We ran PBEsol on r2SCAN geometries on dissolved Cr in RhAl in Pm-3m (rich limits set by the pure elements or spontaneous vacancies, ignoring other compounds) (remark: the same calculation in r2SCAN missed its lab check) and found that its Rh-rich equilibrium activation enthalpy of diffusion via V_Al, with its most stable site as the zero of energy is 3.08 eV and its equilibrium Ea for Al-vacancy-assisted diffusion from the ground-state site, Al-rich is 6.56 eV.